According to r2SCAN meta-GGA, YHSe in P-6m2, no. 187 has a density ρ of 5.61 g/cm³, a decomposition energy (negative if stable) of -88 meV atom⁻¹ and a cohesive energy of 4.66 eV/atom.

At the r2SCAN, from the Fermi surface level, Nb5Ba2O9 in P4/mmm, no. 123 shows a mean plasma energy ħω_p of 3.05 eV.

According to r2SCAN+rVV10, GaLiCl4 in I-4, no. 82 has a formation energy per atom of -1.66 eV/atom.

At the r2SCAN meta-GGA level, Ca2Rb2TeO6 in C2/m, no. 12 shows a magnetic moment of 0.00 μB/atom.

At the DFT (PBEsol) level, PbLiPO4 in Cc, no. 9 shows a computed band gap of 4.00 eV.

According to HSE06 hybrid DFT, CsPbF3 in R3c has a formation energy per atom of -2.56 eV/atom.

According to a calculation of effective masses (r2SCAN on HSE06's structure, without spin-orbit coupling), AlCuGe2As4 in I-4, no. 82 has a lowest hole effective mass in any crystal direction of 0.36 mₑ, a highest hole effective mass in any crystal direction of 0.37 mₑ, a vertical energy spacing from the valence band edge to the next band below of 0.04 eV, a minimum energy separation to the next conduction band for states near the CBM of 0.28 eV, a smallest separation ΔE_min to the next band for near-edge hole states of 0.00 eV and an energy of the lowest opposite-spin conduction state above the conduction band minimum of 0.00 eV.

At the time-dependent LDA level, V2B3 in Cmcm, no. 63 shows an energy of the dominant peak in the electron energy-loss spectrum from time-dependent DFT of 24.9 eV.

At the r2SCAN meta-GGA level, Ni2Ta2H3 in Cm, no. 8 shows a formation energy per atom of -0.17 eV/atom.

At the anisotropic Eliashberg theory in PBEsol level, CaRh2Sn in Fm-3m shows a T_c obtained by solving the anisotropic Eliashberg equations of 0.0 K.

At the r2SCAN meta-GGA level, PbCaBa2F8 in P4/mmm, no. 123 shows a density ρ of 5.34 g/cm³, a decomposition energy (negative if stable) of 36 meV atom⁻¹ and a cohesive energy of 5.09 eV/atom.

At the r2SCAN+rVV10 level, GeBrF in Pnma shows a density ρ of 4.23 g/cm³, a decomposition energy (negative if stable) of 47 meV atom⁻¹ and a cohesive energy of 3.49 eV/atom.

According to r2SCAN meta-GGA, Sr2Si5N8 in Pmn21 has a 1/α at 30.4 nm (TDDFT) of 24.4 nm, a 1/α at 58.4 nm (TDDFT) of 8.0 nm, a TD-DFT reflectivity R at λ = 30.4 nm of 1.3 % and a TD-DFT reflectivity R at λ = 58.4 nm of 11.5 %.

According to r2SCAN meta-GGA, Mo5GeB2 in I4/mcm has a magnetic moment of 0.00 μB/atom.

According to r2SCAN+rVV10, NbPtNBr4 in C2, no. 5 has a magnetic moment of 0.00 μB/atom.

At the r2SCAN meta-GGA level, LaLuMn2O6 in R3 shows a magnetic moment of 0.80 μB/atom.

According to HSE06 hybrid DFT, AgBaP in P63/mmc, no. 194 has a computed direct band gap of 1.10 eV.

At the r2SCAN+rVV10 level, SnIn2MgP4 in I-42m, no. 121 shows a V/N of 25.1 Å³ per atom.

According to anisotropic Eliashberg theory in r2SCAN, A15 SnTa3 has an anisotropic Migdal–Eliashberg critical temperature T_c calculated with r²SCAN of 19.6 K. Experimentally, it has a superconducting temperature of 8.35 K (A15).

At the r2SCAN meta-GGA level, Cd2B5O9At·H2O in P1 shows a V/N of 10.8 Å³ per atom.

According to r2SCAN+rVV10, Al3Li4Si3O12Br sodalite has a formation energy per atom of -2.95 eV/atom.

At the r2SCAN+rVV10 level, Sn2OF2 in C2/m, no. 12 shows a density ρ of 5.37 g/cm³, a decomposition energy (negative if stable) of 12 meV atom⁻¹ and a cohesive energy of 4.35 eV/atom. Measurements on it find a density of 5.11 g/cm³ (single crystal, measured density).

At the BEEF-vdW level, HfTiRu2 in P4/mmm (compare: mixture) shows an E_f (BEEF-vdW) of -0.757 eV/atom, a standard deviation σ_BEEF of the formation energy E_f of 0.054 eV/atom, an uncertainty in the energy above the competing-phase mixture of 6 meV atom⁻¹ and a proportion of ensemble members predicting it to be more stable than the competing-phase mixture of 0.0 %.

At the r2SCAN+rVV10 level, Ba3TeO4Br2 in Amm2, no. 38 shows a V/N of 23.5 Å³ per atom.